Calculated properties

| Formula | Space group | Method | Result |
|---|---|---|---|
| K₂ZrTeS₂ | Cmcm, #63 | r2SCAN+rVV10 | quadrupole coupling size (S) 1.00 MHz; highest NQR line (S) 0.505 MHz |
| NiRuP | P4/nmm, #129 | r2SCAN | quadrupole coupling size (Ru) 28.5 MHz; highest NQR line (Ru) 8.23 MHz |
| Rb₂TcCl₂F₄ | C2/m, #12 | r2SCAN | quadrupole coupling size (Tc) 31.0 MHz; highest NQR line (Tc) 5.15 MHz; field gradient Vzz (Cl) 14.4 ×10²¹ V/m²; field gradient's asymmetry (Cl) 0.05; quadrupole coupling size (Cl) 28.5 MHz; highest NQR line (Cl) 14.2 MHz |
| Mg₂ZnSn | P4/mmm, #123 | r2SCAN | quadrupole coupling size (Zn) 2.93 MHz; highest NQR line (Zn) 0.879 MHz; field gradient Vzz (Sn) -10.6 ×10²¹ V/m²; field gradient's asymmetry (Sn) 0.00 |
| NaCaUCl₆ | P3̄1c, #163 | r2SCAN+U | quadrupole coupling size (Ca) 0.570 MHz; highest NQR line (Ca) 0.122 MHz; field gradient Vzz (Cl) -4.25 ×10²¹ V/m²; field gradient's asymmetry (Cl) 0.32; quadrupole coupling size (Cl) 8.40 MHz; highest NQR line (Cl) 4.27 MHz |
| Ba₂Pt₃ZnGa₄ | P4̄m2, #115 | r2SCAN | quadrupole coupling size (Zn) 1.52 MHz; highest NQR line (Zn) 0.457 MHz |
| CsRb₂Cl₃ | P3̄m1, #164 | r2SCAN+rVV10 | quadrupole coupling size (Rb) 2.34 MHz; highest NQR line (Rb) 1.17 MHz |
| Sc₂CoIr₃Si₄ | P4̄m2, #115 | r2SCAN | quadrupole coupling size (Co) 17.2 MHz; highest NQR line (Co) 3.68 MHz |
| MgMnSn₄ | I4/mcm, #140 | r2SCAN | quadrupole coupling size (Mn) 12.3 MHz; highest NQR line (Mn) 3.70 MHz; field gradient Vzz (Sn) -10.8 ×10²¹ V/m²; field gradient's asymmetry (Sn) 0.51 |
| C13H17NO3SSe2 | P-1 | r2SCAN+rVV10 | quadrupole coupling size (S) 5.61 MHz; highest NQR line (S) 2.89 MHz |
| ZrVMn₄ | R3m, #160 | r2SCAN | quadrupole coupling size (V) 0.569 MHz; highest NQR line (V) 0.122 MHz |
| Sc2MgPd4Al | R-3m | r2SCAN | quadrupole coupling size (Mg) 0.611 MHz; highest NQR line (Mg) 0.183 MHz; field gradient Vzz (Al) -0.15 ×10²¹ V/m²; field gradient's asymmetry (Al) 0.00; quadrupole coupling size (Al) 0.530 MHz; highest NQR line (Al) 0.159 MHz |
| Cs₆SrI₈ | R3̄, #148 | r2SCAN+rVV10 | quadrupole coupling size (Sr) 2.75 MHz; highest NQR line (Sr) 0.458 MHz |
| CaLa₂NpN₄ | Fmm2, #42 | r2SCAN | quadrupole coupling size (La) 18.8 MHz; highest NQR line (La) 3.77 MHz |
| PuIBrF | R3m | r2SCAN+rVV10 | quadrupole coupling size (Br) 27.2 MHz; highest NQR line (Br) 13.6 MHz; field gradient Vzz (F) -6.43 ×10²¹ V/m²; field gradient's asymmetry (F) 0.00 |
| HfTi₂Pd | P4mm, #99 | r2SCAN | quadrupole coupling size (Pd) 120 MHz; highest NQR line (Pd) 36.1 MHz |